Calculated properties

## Li2TlAlSe4 (lithium thallium aluminum selenide) (I-4, No. 82), -3% biaxial strain parallel to (001), zero out-of-plane strain
DFT (r2SCAN) results
mean NN distance: 2.433 Å
shortest Li–X distance (X in the first shell): 2.462 Å
longest Li–neighbour distance in the first coordination sphere: 2.491 Å

## Pb2BiInS5 (lead bismuth indium sulfide) (Cmc2_1, No. 36), constrained to the Ba2BiInS5 lattice
hybrid DFT (HSE06) results
mean NN distance: 2.622 Å
mean bond length between the Pb site and its 8 nearest neighbours: 3.343 Å

## Ag2TlBiCl6 (silver thallium bismuth chloride) (R3, No. 146), +3% biaxial strain parallel to (0001), zero out-of-plane strain
DFT (r2SCAN) results
mean NN distance: 2.745 Å
shortest Cl–X distance (X in the first shell): 2.664 Å
longest Cl–neighbour distance in the first coordination sphere: 3.247 Å

## Cu3TaS2Te2 (Cmm2, No. 35), +3% uniaxial deformation along [010], cell otherwise fixed
DFT (r2SCAN) results
mean NN distance: 2.402 Å
shortest S–X distance (X in the first shell): 2.304 Å
longest S–neighbour distance in the first coordination sphere: 2.378 Å

## Lu2IClBr4 (P1, No. 1), constrained to the In2IClBr4 lattice
r2SCAN+D3(BJ) results
mean NN distance: 2.695 Å
mean bond length between the Lu site and its 6 nearest neighbours: 2.739 Å

## KHCl2 (R-3m, No. 166), constrained to the TlHCl2 lattice
DFT (r2SCAN) results
mean NN distance: 1.980 Å
mean bond length between the K site and its 6 nearest neighbours: 3.241 Å

## Au2HgCl2Br2 (C2, No. 5), constrained to the Ag2HgCl2Br2 lattice
DFT (r2SCAN) results
mean NN distance: 2.402 Å
mean bond length between the Au site and its 4 nearest neighbours: 2.887 Å

## GaAl3N4 (gallium aluminum nitride) (Amm2, No. 38), +2% uniaxial deformation along [100], cell otherwise fixed
DFT (r2SCAN) results
mean NN distance: 1.903 Å
shortest Ga–X distance (X in the first shell): 1.954 Å
longest Ga–neighbour distance in the first coordination sphere: 1.956 Å